Computed values

Calculations on wurtzite-type AlN with calcium substituted on 16.7% and titanium on 16.7% of the cation sites ((0001) film, in-plane biaxial strain 0%, a single quasi-random Al32Ca8Ti8N48 configuration) with HSE06 on r2SCAN+rVV10 geometries (remark: this method missed its lab check) yield a calculated band gap (counting any defect levels) of 2.48 eV.
Calculations on the etch step (*N)2(*NH)Si(OH) + H2O(g) + NH3(g) → (*N)(*NH)Si(OH)2 + *NH + NH3(g) (H2O breaking the Si-N back bond (to *N), with NH3 as the proton's relay) on β-Si3N4(0001) (NH2: 6.0 nm⁻², NH: 6.0 nm⁻²) (periodic slab with a lateral area of 1.50 nm²) with RPBE//r2SCAN+rVV10 (remark: not checked against measurements) yield an energy change on co-adsorbing the two unreacted molecules (negative means bound) of -0.36 eV, a net energy change from isolated reactants to isolated products of 1.78 eV, a ΔE_rxn (separated reactants → separated products, best site found) of 0.53 eV and an E(adsorbed products) − E(separated reactants) of 1.72 eV.
Calculations on the reaction Ir(hfac)(CO)2* → Ir(CF3C(O)CC(CF3)O)(CO)2* + H* on Ir(211) precovered with 7.7 O per nm² (1.82 nm² cell, hfac: hexafluoroacetylacetonate) with r2SCAN+rVV10//rev-vdW-DF2 (remark: the same calculation in rev-vdW-DF2 missed its lab check on clean surfaces' barriers; the barrier may be far too high, as the path may not begin at the reactant's lowest pose; it binds differently on the clean surface) yield a transition-state destabilization relative to the clean surface, both energies referenced to the gas (positive = less stable) of 3.92 eV.
Calculations on the strontium-vacancy pair (SrZr–VO) in monoclinic zirconia (P21/c) (charge -2, on the O site with 3 Zr at 2.05 to 2.16 Å, atom: O with 2 Zr at 1.96 to 2.06 Å and 1 Sr at 2.30 Å, 2.3 Å from the defect) with r2SCAN ΔSCF (remark: such values missed their lab check) yield an O 1s binding energy shift with respect to the corresponding site in the pristine bulk of -0.90 eV, an O 1s XPS chemical shift vs. the mean of all oxygen sites in the defect-free crystal of -1.12 eV, an initial-state O 1s binding-energy shift with respect to the corresponding site in the pristine crystal of -0.93 eV and a final-state contribution to the O 1s core-level shift relative to the same site in the perfect crystal of 0.03 eV.
Calculations on near-interfacial oxygen vacancy in the GeO2/Ge(001) system (5.1 Å into the amorphous GeO2 from interface 2, total charge 0, reaction: Ge-Ge + H2O → Ge-OH + H-Ge) with r2SCAN meta-GGA (remark: one path at one site in one model; may include a change elsewhere in the stack; the top is that of the reactants' approach, before the bond breaks; not checked against measurements) yield a forward reaction barrier of 0.60 eV and an ETS − EFS of 1.21 eV.
With rev-vdW-DF2, we obtain for the reaction Ni(CH2CHCH2)(Cp)* → Ni(CH2CHCH)(Cp)* + H* on Ni-terminated δ-Ni2Si(100) (axes b < a < c) precovered with 22.9 Ni per nm² (simulation cell of 1.05 nm² in the surface plane) (remark: the barrier may be too high, as the path starts above the reactants' lowest state; the program warned about an electronic state) a breaking C-H bond distance at the TS of 1.54 Å, a magnitude of the imaginary frequency at the transition state in the rigid-slab approximation of 876 cm⁻¹, a q_ads(TS), net Bader charge of -0.77 e and a ΔZPE‡ (forward) of -0.16 eV.
Calculations on the scandium-scandium pair (ScHf–ScHf) in baddeleyite-type hafnium oxide (most stable configuration of each charge state) with HSE06 hybrid DFT (remark: not checked against measurements) yield a minimum principal component of the elastic dipole tensor for q = 0 (positive = expansive) of -4.6 eV, a middle principal value of the elastic dipole tensor Pij at q = 0 (positive = expands the crystal) of -0.4 eV and an elastic dipole tensor, max. principal value (q = 0, > 0 for expansion) of 4.6 eV.
With r2SCAN+rVV10//rev-vdW-DF2, we obtain for *CHCHNH → *CHCHN + *H on Ni2Al3(10-11) (Al-terminated) (remark: the same calculation in rev-vdW-DF2 missed its lab check) a forward activation barrier from the adsorbed reactant of 1.76 eV.
With TASK on r2SCAN geometries, we obtain for InAlP2 (P-4m2) doped with germanium to 6.8×10²⁰ cm⁻³ (6.25% of the aluminum sites) (ordered alloy phase, periodic dopants in the neutral charge state, undoped r2SCAN lattice vectors, spin-orbit effects omitted) (remark: not checked against measurements) a calculated centre of gravity of the majority-spin impurity band in the band gap above the top of the valence band of 1.85 eV, a calculated in-gap impurity band minimum above the VBM (majority spin) of 1.70 eV, a calculated upper limit of the majority-spin band of impurity gap states above the valence-band maximum (VBM) of 1.94 eV, an in-gap impurity band filling (majority spin) of 100 %, a Ge contribution to the majority-spin impurity band in the band gap of 29 % and an in-gap IB weight on the NN atoms of Ge (majority spin, ↑) of 46 %.
Calculations on Ni on La's site in hexagonal La2O3 (P-3m1) (net spin 4 μB at charge +1 and 3 μB at charge 0) with r2SCAN meta-GGA (remark: the same atoms are lower as another defect) yield a ΔQ in the one-dimensional configuration coordinate diagram (+1/0) of 1.94 amu^½ Å and a maximum ionic displacement between the +1 and 0 charge states of 0.10 Å.
With LAK on r2SCAN geometries, we obtain for an H atom (neighbours In at 1.95 Å (which has 5 O), In at 1.95 Å (5 O); nearest O at 2.66 and 2.67 Å) at an O vacancy holding two H (charge 0; as two H on metals; the missing O was bonded to 3 In; nearest metals In at 1.9 Å, In at 2.3 Å, In at 2.4 Å, Zn at 3.2 Å and Zn at 3.3 Å) in amorphous In-Zn oxide (In:Zn = 1:1) (remark: such values missed their lab check, which had only other elements; a learned potential made the glass; includes a lasting rearrangement of the glass) a ²H NMR quadrupolar coupling parameter C_Q of 0.061 MHz and an asymmetry parameter η of the electric field gradient tensor of 0.05.
Calculations on an O atom (bonded to 2 Si at 1.60 to 1.66 Å with an angle of 138°; 1.6 Å from the defect's centre; 0.8 Å into the Si from the interface) at a Si dangling bond (backed by two Si and one O) (charge +1; 1.7 Å into the Si from the interface) in a stack of SiO2 on Si(001) with HSE06 ΔSCF (remark: atoms' shifts narrowly missed their lab check; one small model of the interface; includes this model's interface dipole) yield an O 1s chemical shift from the average binding energy in the bulk-like region of the amorphous SiO2 in the absence of the defect of -0.56 eV.
Calculations on V_O near the SiO2/Si0.5Ge0.5(001) interface, Si0.5Ge0.5 strained to Si (5.7 Å into the amorphous SiO2 from interface 1, total charge +1, reaction: Si-H-Si → Si-Si + H on a nearby anion) with HSE06 + transition-state theory with a kT/h prefactor (remark: one path at one site in one model; the products have a lower arrangement; not checked against measurements) yield a log10 of the ZPE-corrected reverse rate constant in s⁻¹ at 125 °C of -4.4 and a log10 of the ZPE-corrected reverse rate constant in s⁻¹ at 400 °C of 2.9.
With r2SCAN on r2SCAN+rVV10 geometries, we obtain for the reaction Ge-Ge + H2O → Ge-OH + H-Ge of one molecule with one Ge-Ge bond in amorphous phase of GeSe (averaged over 3 representative bonds) (remark: the same calculation in r2SCAN+rVV10 missed its lab check on reaction energies; a learned potential made the glass; many such bonds gave no path; at some sites the attacked bond doesn't fully break; at some sites it includes a lasting rearrangement of the glass) an energy of reaction from the separated gas molecule and glass, negative when energetically favored of 1.02 eV.
With HSE06 hybrid DFT, we obtain for the gallium-silicon pair (GaAl–SiAl) in corundum (alumina) (charge 0, spin 1/2, about C3 symmetry, nucleus: Ga with 3 O at 1.96 Å, part of the defect and with the most spin) (remark: this charge is never the stable one; the isotropic part lacks core polarization) a smallest-magnitude principal value of the ⁶⁹Ga hyperfine tensor of 9001 MHz, an intermediate-magnitude principal value of the ⁶⁹Ga hyperfine tensor of 9001 MHz and a ⁶⁹Ga principal hyperfine coupling constant (largest in magnitude) of 9021 MHz.
With r2SCAN+rVV10//rev-vdW-DF2, we obtain for AlH(CH3)2(ad) → Al(CH3)2(ad) + H(ad) on Al/Co-terminated CoAl(110) precovered with CH2CHCH2 at 3.3 × 10¹⁴ cm⁻² (simulation cell of 0.91 nm² in the surface plane) (remark: this method puts whole depositions too far uphill; the slab's lower magnetic state isn't used) a reaction energy with each species adsorbed separately of -0.20 eV.